Computed values

According to DFT (PBEsol), a neutral interstitial H atom (H$_{i}$) in Ta (No. 229) (32-atom cell) has a density of states within about 0.4 eV of the Fermi level of 1.210 states/eV per atom.

According to PBE+D3(BJ), NbReS$_{3}$Te (No. 156) (remark: doubtful: the average over energy may be far from the value at the Fermi level itself, and can even change the other way) has a density of states within about 0.4 eV of the Fermi level of 0.630 states/eV per atom.

According to DFT (PBEsol), Nb$_{2}$Ti$_{2}$CN$_{3}$ (No. 139) has a density of states within about 0.4 eV of the Fermi level of 0.399 states/eV per atom and an energy of mixing from NbTiN2 and NbTiC2 in the P4/mmm structure of -8.471 meV/atom.

According to DFT (PBE), the neutral Cu vacancy (V$_{Cu}$) in a sheet of copper bromide (CuBr$_{2}$) (36-atom cell) (remark: doubtful: the cells may be in different spin or electronic states, so their differences needn't come from the stated change) has a density of states within about 0.4 eV of the Fermi level of 0.750 states/eV per atom.